{"compound": "monoclinic Cu₅In₃O₄", "space_group": "Pm", "system": "at 3 GPa", "method": "DFT (LDA)", "remark": "doubtful: the gap is so narrow that the bands may be crossed or inverted", "calculated lowest direct bandgap [eV]": 0.177}